Calculated properties

At the RPBE//rev-vdW-DF2 level, HCl on C-precovered Mo(110) (5.3 C/nm²) (slab area 1.12 × 10⁻¹⁴ cm² per cell) (remark: the same calculation in rev-vdW-DF2 missed its lab check on clean surfaces; an adsorbed state may be short-lived; the layer has a lower arrangement that the search missed) shows a ΔE_ads (negative for stable adsorption) of 0.08 eV and an adsorption energy difference from the bare surface (positive if weaker) of 0.03 eV.

At the rev-vdW-DF2 level, CF on an initially clean (100) surface of TiN (adsorbed without dissociation, 0.86/nm²) (remark: the same calculation in r2SCAN+rVV10 missed its lab check; at best metastable, as a reacted form is lower in r2SCAN+rVV10) shows a binding energy to the surface (negative if bound) of -3.44 eV.

According to ωB97M-V//r2SCAN+rVV10, trifluoroacetylacetone (enol) adsorbed on amorphous HfO2 with 6.7 OH per nm² (adsorbed without dissociation, 0.84/nm²) (remark: not checked against measurements; one small patch, and a learned potential made the glass; at best metastable, as a reacted form is lower in r2SCAN+rVV10) has a binding energy to the surface (negative if bound) of -1.41 eV.

At the r2SCAN+rVV10 level, TaCl₅ on an initially clean (110) surface of RuAl (adsorbed without dissociation, 1.00/nm²) (remark: this method missed its lab check; at best metastable, as a reacted form is lower in r2SCAN+rVV10) shows a binding energy to the surface (negative if bound) of -3.54 eV.

According to rev-vdW-DF2, Ni(EtCp)2 adsorbed on Al/Ni-terminated NiAl(110) precovered with 12.2 Al per nm² (slab area 1.64 × 10⁻¹⁴ cm² per cell) (remark: this method missed its lab check on clean surfaces) has a ΔE_ads (negative for stable adsorption) of -1.60 eV.

At the ωB97M-V//r2SCAN+rVV10 level, WF₆ adsorbate on non-crystalline SiO₂ with an areal density of 4.1 OH groups per nm² (adsorbed without dissociation, 0.69/nm²) (remark: the same calculation in r2SCAN+rVV10 missed its lab check; one small patch, and a learned potential made the glass; the surface is metastable, as it has a lower form; at best metastable, as a reacted form is lower in r2SCAN+rVV10) shows a binding energy to the surface (negative if bound) of -0.55 eV.

According to ωB97M-V//r2SCAN+rVV10, ClF₃/Ge(100)-(2×1)-Cl (one Cl bonded to each dimer atom) (adsorbed without dissociation, 0.78/nm²) (remark: not checked against measurements; at best metastable, as a reacted form is lower in r2SCAN+rVV10) has a binding energy to the surface (negative if bound) of -0.37 eV.

According to optB88-vdW//rev-vdW-DF2, AlBr3 adsorbed on Al/Sc-terminated Al3Sc(111) (remark: the same calculation in rev-vdW-DF2 missed its lab check) has a ΔE_ads (negative for stable adsorption) of -2.08 eV and a formation energy E_f with respect to solid aluminum and gaseous HBr and H₂ of -5.34 eV.

According to vdW-DF2, RuCp2 adsorbed on bare Ni(111) (coverage 1.20 per nm², intact) (remark: the same calculation in r2SCAN+rVV10 missed its lab check; at best metastable, as a reacted form is lower in r2SCAN+rVV10) has a binding energy to the surface (negative if bound) of -0.50 eV.

According to HSE06-D3//r2SCAN+rVV10, H2S adsorbed on Si(111), with one H on each top Si atom (coverage 0.87 per nm², intact) (remark: not checked against measurements) has a binding energy to the surface (negative if bound) of -0.18 eV.

At the r2SCAN+rVV10//rev-vdW-DF2 level, Ru(C2H5)Cp(CO)2 adsorbed on Ru(0001) precovered with 7.5 NH per nm² (slab area 1.59 × 10⁻¹⁴ cm² per cell) (remark: the same calculation in rev-vdW-DF2 missed its lab check on clean surfaces) shows a ΔE_ads (negative for stable adsorption) of -2.43 eV and an adsorption energy difference from the bare surface (positive if weaker) of 0.89 eV.

According to r2SCAN+rVV10//rev-vdW-DF2, SiBr₃CH₃* on Si-terminated t-MoSi₂(112) (remark: the same calculation in rev-vdW-DF2 missed its lab check) has a ΔE_ads (negative for stable adsorption) of -0.56 eV and a formation energy w.r.t. CH₄(g) + SiH₄(g) + HBr(g) + H₂(g) of -2.91 eV.

At the rev-vdW-DF2 level, CH₂CCH₂ adsorbed on the Si-terminated NiSi₂(111) surface (remark: this method missed its lab check) shows a ΔE_ads (negative for stable adsorption) of -2.04 eV and a formation energy relative to CH₄(g) and H₂(g) of 2.66 eV.

At the optB88-vdW//rev-vdW-DF2 level, SiCl₂I₂ adsorbed on the Si-terminated TaSi₂(101̄2) surface (remark: the same calculation in rev-vdW-DF2 missed its lab check) shows a ΔE_ads (negative for stable adsorption) of -0.65 eV and a formation energy w.r.t. HCl(g) + SiH₄(g) + HI(g) + H₂(g) of -3.60 eV.

According to r2SCAN+rVV10, SiMe3(NMe2) adsorbed on bare amorphous InGaZnO4 (adsorbed without dissociation, 0.86/nm²) (remark: not checked against measurements; one small patch, and a learned potential made the glass) has a binding energy to the surface (negative if bound) of -1.97 eV.

According to RPBE//rev-vdW-DF2, SiF₂I₂* on the Ni-terminated δ-Ni₂Si(100) surface (axes b < a < c) (remark: the same calculation in rev-vdW-DF2 missed its lab check) has a ΔE_ads (negative for stable adsorption) of -0.44 eV and a formation energy w.r.t. HF(g) + SiH₄(g) + HI(g) + H₂(g) of -3.81 eV.

According to RPBE-D3//r2SCAN+rVV10, pyridine adsorbed on 4H-SiC(0001), with one OH on each top Si atom (adsorbed without dissociation, 1.02/nm²) (remark: not checked against measurements; an idealized termination) has a binding energy to the surface (negative if bound) of -0.43 eV.

According to HSE06-D3//r2SCAN+rVV10, RuO₄/m-ZrO₂(1̄11) (clean surface) (adsorbed without dissociation, 0.75/nm²) (remark: not checked against measurements) has a binding energy to the surface (negative if bound) of -1.11 eV.

According to r2SCAN+rVV10, SiCl₄ on an initially clean (101̄0) surface of GaN (adsorbed without dissociation, 1.01/nm²) (remark: not checked against measurements; at best metastable, as a reacted form is lower in r2SCAN+rVV10) has a binding energy to the surface (negative if bound) of -0.65 eV.

At the r2SCAN+rVV10//rev-vdW-DF2 level, SiCl₃CH₂CHCH₂ adspecies on the Si-terminated (011) surface of IrSi (cell axes b < a < c) (remark: the same calculation in rev-vdW-DF2 missed its lab check) shows a ΔE_ads (negative for stable adsorption) of -1.60 eV and a formation energy w.r.t. CH₄(g) + SiH₄(g) + HCl(g) + H₂(g) of -0.94 eV.

According to RPBE//rev-vdW-DF2, CO adsorbed on O-precovered (8.1 nm⁻²) Si-terminated CoSi₂(111) (slab area 1.12 × 10⁻¹⁴ cm² per cell) (remark: the same calculation in rev-vdW-DF2 missed its lab check on clean surfaces; the surface itself rearranges; the layer rearranges into a lower form than its reference; the layer has a lower arrangement that the search missed; the search may have missed a lower arrangement of the layer; may include a further rebuilding of the surface) has a ΔE_ads (negative for stable adsorption) of -0.83 eV and an adsorption energy difference from the bare surface (positive if weaker) of 0.33 eV.

According to rev-vdW-DF2, HCN on Rh(111) (remark: this method missed its lab check) has a ΔE_ads (negative for stable adsorption) of -1.53 eV and a formation energy w.r.t. CH₄(g) + NH₃(g) + H₂(g) of 1.68 eV.

At the HSE06-D3//r2SCAN+rVV10 level, AlCl3 adsorbed on hydroxylated MgO(111), with 13.1 bridging OH per nm² (coverage 1.09 per nm², intact) (remark: not checked against measurements; counts from the monomer, though the vapour can be largely dimers) shows a binding energy to the surface (negative if bound) of -3.28 eV.

According to RPBE-D3//r2SCAN+rVV10, TiCl₄ on an initially clean (110) surface of InP (adsorbed without dissociation, 0.68/nm²) (remark: the same calculation in r2SCAN+rVV10 missed its lab check) has a binding energy to the surface (negative if bound) of -1.02 eV.